formula; symmetry; method; ΔH_mix relative to LaCoO3 (R-3c) and LaCrO3 (R-3c) [meV/atom]
rhombohedral La2CrCoO6; R-3; r2SCAN meta-GGA; 36.28